First-principles data

Crystal; Symmetry; Method; Result
Al31Bi2Sb15As16; P1; HSEsol; calculated band gap with spin-orbit coupling 0.73 eV
PdSb32O47; P1; r2SCANh; "calculated band gap with spin-orbit coupling 2.37 eV; density 5.70 g/cm³; energy above competing phases 35 meV/atom"
orthorhombic Rb31Ga(BF4)2Br24Cl6; #35; HSE; calculated band gap with spin-orbit coupling 4.78 eV
K4BaY6S12; C2/m; HSE; calculated band gap with spin-orbit coupling 3.20 eV
BiSc3(BO3)4; R-3; HSE; calculated band gap with spin-orbit coupling 4.43 eV
triclinic Bi8GeV7O32; #1; HSE; calculated band gap with spin-orbit coupling 1.30 eV
monoclinic Pb16PdZr3Ti12O48; #6; r2SCANh; "calculated band gap with spin-orbit coupling 2.73 eV; density 7.77 g/cm³; energy above competing phases 40 meV/atom"
triclinic Ti15Sn4WO40; #1; r2SCANh; "calculated band gap with spin-orbit coupling 1.10 eV; energy above competing phases 37 meV/atom"